We ran r²SCAN+rVV10 on tetragonal AgIn5Se8 [P-42m] and found that its E_f is -0.62 eV per atom.

When monoclinic Na2PO3 [C2/m] is calculated with HSE06, the E_f is -2.18 eV per atom.

When monoclinic Ba4Nb25O40 [P2/m] is calculated with PBEsol, the E_f is -2.55 eV per atom.

We ran HSE06 on hexagonal Mg2ZnBN3 [P63/mmc] and found that its E_f is -0.74 eV per atom.

When cubic Sc4PtGa3 [Im-3m] is calculated with r2SCAN, the E_f is -0.80 eV per atom.

When rhombohedral BeGa2O4 [R-3] is calculated with r2SCAN, the E_f is -2.33 eV per atom.

We ran r²SCAN+rVV10 on orthorhombic CsZnBr3 [Pnma] and found that its E_f is -1.49 eV per atom.

We ran r2SCAN on cubic Cd6SnO8 [Fm-3m] and found that its E_f is -1.38 eV per atom.

When trigonal SrBi2O6 [P-31m] is calculated with r2SCAN, the E_f is -1.49 eV per atom.

We ran r2SCAN on monoclinic NaSm3Ti2Sb2O14 [P2/c] and found that its E_f is -2.94 eV per atom.

When orthorhombic KHgCl3 [Pnma] is calculated with r²SCAN+rVV10, the E_f is -1.41 eV per atom. In experiments on KHgCl3 (phase not stated), the formation enthalpy is -671.1 kJ/mol.

We ran r²SCAN+U on monoclinic Cu2Mg(PO4)2 [P21/c] and found that its E_f is -2.17 eV per atom.

We ran HSE06 on BaGa2B2O7 [Cmcm] and found that its E_f is -2.46 eV per atom.

We ran r²SCAN+rVV10 on SrZnSe2 [Amm2] (no spin) and found that its E_f is -1.46 eV per atom.

When tetragonal La2Pt8As [P4/mmm] is calculated with r2SCAN, the E_f is -0.64 eV per atom.

We ran HSE06 on trigonal Li2Ti4O9 [P-3c1] and found that its E_f is -3.02 eV per atom.